the Σ21 (4-21)[11-2] symmetric tilt grain boundary in fluorite NiSi2 by r2SCAN → radius of the largest interstitial hole, to the nearest nucleus 2.34 Å